With DFT-HSE06, we obtain for the (010) surface plane of hafnium titanium molybdenum silicide (Hf₂TiMoSi₂) [P2₁/m] (10.5 Å film) a WF of 3.79 eV.

Calculations on a neutral native O interstitial in SrPO₃F (strontium monofluorophosphate) [P2₁/c] (24-atom cell, from the pure elements) with TM (remark: doubtful: it includes the strain energy of another functional's geometry) yield a formation energy E_f of 1.90 eV.

Calculations on Ti₅RuFe₄ intermetallic [P4/mmm] with DFT-r2SCAN yield a frequency of the lowest Γ-point optical mode (negative values denote imaginary frequencies) of 76.82 cm^-1.

With DFT-r2SCAN, we obtain for a neutral Ag vacancy in Sr2AgZn [P4/mmm] (32-atom cell) an electronic density of states near the Fermi level (within about 0.4 eV) of 0.726 states/eV per atom.

Calculations on a Sc-for-Y substitution in CaY₂Pd intermetallic [P4/mmm] (1 in 16) with SevenNet-0 (machine-learned potential) yield a ΔE_sub of 0.05 eV.

With DFT-PBEsol, we obtain for Zr₆GaBi intermetallic [Pm3̄] an electronic density of states near the Fermi level (within about 0.4 eV) of 1.214 states/eV per atom.

Calculations on a Pd-for-Ti substitution in TiS₂ (titanium disulphide) [I4₁/amd] (1 in 8) with DFT-r2SCAN (remark: doubtful: it includes the strain energy of another functional's geometry) yield a ΔE_sub of 4.22 eV.

Calculations on the (001) surface plane of BaPt₄In₆ intermetallic [I4̄2m] (14.9 Å film) with optB88-vdW (remark: doubtful: it includes the strain energy of another functional's geometry) yield a surface energy of 1.11 J m⁻².

With optB86b-vdW, we obtain for the (100) surface plane of LaNiSiN [P4/nmm] (3.8 Å film) (remark: doubtful: it includes the strain energy of another functional's geometry) a surface energy of 1.56 J m⁻².

Calculations on Pd10Sn2TeSe3 [Amm2] with rev-vdW-DF2 yield a cell volume per atom of 18.6 Å3/atom.

Calculations on Ti8C3N2 [C2/m] with PET-MAD-S 1.6 (machine-learned potential) yield a cell volume per atom of 12.1 Å3/atom.

Calculations on MgPt₄Pd₄ intermetallic [I4/mmm] with DFT (LDA) yield an electronic density of states near the Fermi level (within about 0.4 eV) of 1.047 states/eV per atom.